First-principles data

LDA gives monoclinic Mg2SOCl2 (space group C2) an average volume per atom of 17.9 Å³/atom. r2SCAN gives monoclinic Mg5Zn3S8 (space group Pm) an average volume per atom of 21.4 Å³/atom.